r2SCAN gives Sc2SeS2 in Immm an E(VB) − E(VB−1) of 0.07 eV.
r2SCAN+rVV10 predicts that Sr4BiSe2I in P2/m has an E(VB) − E(VB−1) of 0.58 eV.